Calculated properties

formula & symmetry & system & functional & remark & result & experimental value \\
\hline
Ti3Zn2Ga & Cmmm & (131)-oriented surface & DFT-PBEsol & - & work function 4.4 eV & - \\
Mg2ZnO3 & P-3m1 & - & DFT-r2SCAN & - & shear modulus 104 GPa; Young's modulus 261 GPa & - \\
BaSe3 & P-421m & - & r2SCAN+rVV10 & - & net magnetic moment 0.0 μB per atom & - \\
ZrIrGe & Pnma & - & DFT-r2SCAN & - & volume 17 Å³ per atom & - \\
ZnAlBS4 & I-4 & (102)-oriented surface & DFT-r2SCAN & - & surface energy 0.6 J/m² & - \\
NaPd3Si2 & Imm2 & - & DFT-r2SCAN & - & density 6.76 g/cm³; energy above competing phases -68 meV/atom; cohesive energy 4.42 eV/atom; states at Fermi level 0.20 per eV per atom & density 6.68 g/cm³ (orthorhombic, directly measured, not X-ray density) \\
MgHgTe2 & I-42d & - & DFT-r2SCAN & - & density 5.75 g/cm³; energy above competing phases 14 meV/atom; cohesive energy 2.29 eV/atom & - \\
Hg2BeTe3 & Cmc21 & temperature: 300, mass of: Hg, mass: 24.3 & Boltzmann equation in r2SCAN+rVV10, with Hg's mass set to 24.3 & - & mean lattice thermal conductivity at 300 K by the Boltzmann equation in r2SCAN, with one element's mass changed 1.84 W/(m K); lattice thermal conductivity in its best direction at 300 K by the Boltzmann equation in r2SCAN, with one element's mass changed 1.99 W/(m K); lattice thermal conductivity in its worst direction at 300 K by the Boltzmann equation in r2SCAN, with one element's mass changed 1.69 W/(m K); ratio of the best direction's lattice thermal conductivity to the worst's at 300 K by the Boltzmann equation in r2SCAN, with one element's mass changed 1.18; mean lattice thermal conductivity with one isotope of each element at 300 K by the Boltzmann equation in r2SCAN, with one element's mass changed 1.86 W/(m K); mean width of the phonons, as a share of their frequency, at 300 K by the Boltzmann equation in r2SCAN, with one element's mass changed 4.83 % & - \\
NdMg3 & Fm-3m & - & r2SCAN+rVV10 & - & bulk modulus 41 GPa & - \\
SnTa3S6 & P63/mcm & - & DFT-r2SCAN & - & formation energy -1.1 eV per atom & - \\
BeAl2S4 & I-4 & temperature: 600, bands: hse06, carriers: holes, doping: 19 & strained cells' stresses (r2SCAN) & - & longitudinal modulus, as AMSET was given it 113 GPa & - \\
Sr2VBr6 & C2/m & - & r2SCAN+U+rVV10 & - & density 4.19 g/cm³; energy above competing phases 66 meV/atom & - \\
Na6GaNb3Si6O24 & P1 & - & an optimally tuned hybrid (PBE-based, with a spin-orbit correction) & - & calculated excess of the least direct gap over the band gap, by the optimally tuned hybrid 0.02 eV & - \\
Ti3GeO8 & Cmmm & - & r2SCAN+rVV10 & - & bulk modulus 245 GPa & - \\
scandium aluminate perovskite & - & - & DFT-HSE06 & - & net magnetic moment 0.0 μB per atom & - \\
Sr7Pb3N2 & Cmmm & (100)-oriented surface & DFT-r2SCAN & - & work function 2.7 eV & - \\
NiMnFeS4 & Imma & - & DFT-r2SCAN & - & shear modulus 36 GPa; Young's modulus 95 GPa & - \\
Sn3S4 & C2/m & - & r2SCAN+rVV10 & - & density 4.75 g/cm³; energy above competing phases 90 meV/atom; cohesive energy 3.68 eV/atom & - \\
LaB2O4Cl & P-1 & - & r2SCAN+rVV10 & - & density 4.04 g/cm³; energy above competing phases 8 meV/atom; cohesive energy 6.70 eV/atom & - \\
orthorhombic distrontium germanide & - & - & Boltzmann equation in r2SCAN & - & share of the lattice thermal conductivity that is tunnelling between modes in r2SCAN at 300 K 16.24 %; ratio of the best direction's lattice thermal conductivity to the worst's at 300 K by the Boltzmann equation in r2SCAN 1.08; lattice thermal conductivity in its worst direction at 300 K by the Boltzmann equation in r2SCAN 1.17 W/(m K); mean width of the phonons, as a share of their frequency, in r2SCAN at 300 K 2.6 %; mean lattice thermal conductivity at 300 K by the Boltzmann equation in r2SCAN 1.22 W/(m K) & - \\
Gd7Ni2Te2 & Imm2 & - & DFT-r2SCAN & the magnetic order is undecided & largest atomic moment 7.54 μB; magnetisation 2.13 T; size of the spin polarisation at Fermi level 5 %; lead of parallel spins over the best other order 3 meV per magnetic atom & - \\
YSc4Zr & Amm2 & - & DFT-r2SCAN & - & formation energy 0.0 eV per atom & - \\
BaGeS3 & P21/c & gap: G0W0, wavelength: 193, period: 100, width: 30, height: 150 & r2SCAN with the gap of G₀W₀@r2SCAN, with independent particles & - & film's refractive index n at 193 nm 2.86; film's extinction coefficient k at 193 nm 0.83 & - \\
CuGa5Te8 & P-42m & - & perturbation theory (r2SCAN) & - & electronic permittivity, as AMSET was given it 10.7 & - \\
YNiZn & P-62m & - & DFT-r2SCAN & - & shear modulus 33 GPa; Young's modulus 88 GPa & - \\
CaSc2O4 & Cmcm & - & PBE0 & - & static dielectric constant 20 & - \\
ScTiSn & P4/nmm & - & DFT-r2SCAN & - & net magnetic moment 0.0 μB per atom & - \\
Zn2SiO4-III & Pnma & - & ensemble Monte Carlo (on r2SCAN's valleys corrected by HSE06) & - & fall of the electrons' velocity between the field of its maximum and twice that field 27 %; maximum drift velocity of electrons 2.33 10⁷ cm/s; field at which electrons reach 90% of their maximum velocity 500 kV/cm; electron mobility along the field by Monte Carlo 110 cm²/(V s); field at the electrons' peak velocity 650 kV/cm; mean energy of electrons at 300 kV/cm 0.093 eV & - \\
Ag2TeO3 & P21/c & - & a photodiode's simulation (drift-diffusion, with HSE06's gap and AMSET on r2SCAN's bands) & - & photodiode bandwidth 0.22 GHz; bandwidth-efficiency product 0.15 GHz; saturation current density 67.2 A/cm²; quantum efficiency at 355 nm 71 % & - \\
MgHg2Te3 & Cc & - & r2SCAN+rVV10 & - & lattice thermal conductivity in its best direction at 300 K by the Boltzmann equation in r2SCAN 0.45 W/(m K) & - \\
TaGeH & P-6m2 & (21-31)-oriented surface & DFT-r2SCAN & - & surface energy 1.9 J/m² & - \\
CaO3 & Aea2 & - & DFT-HSE06 & - & lattice thermal conductivity along a at 300 K by the Boltzmann equation in HSE06 3.07 W/(m K); lattice thermal conductivity along b at 300 K by the Boltzmann equation in HSE06 3.28 W/(m K); lattice thermal conductivity along c at 300 K by the Boltzmann equation in HSE06 3.08 W/(m K); free path beyond which half of the heat is carried at 300 K by the Boltzmann equation in HSE06 10.0 nm; mean lattice thermal conductivity with one isotope of each element at 300 K by the Boltzmann equation in HSE06 3.15 W/(m K); share of the heat-carrying phonons' scattering that is by four-phonon collisions at 300 K by the Boltzmann equation in HSE06 38.3 % & - \\